DFT results

We ran r2SCAN meta-GGA on ScPd2Zn9 (R-3m) and found that its DOS at the Fermi level is 0.27 per eV per atom.
When Sr3Ag3In8 (Immm) is calculated with r2SCAN meta-GGA, the average QTAIM charge of Sr is 1.35 e, the average QTAIM charge of Ag is -0.43 e and the average QTAIM charge of In is -0.34 e.